First-principles data

DFT (PBE) predicts that a 2D slab of Hf2ZrSnSe8 (remark: doubtful: the cell and its end members may not have kept one structure) has an alloy formation energy referenced to the corresponding Hf3ZrSe8 and ZrSn3Se8 sheets of 20.73 meV/atom.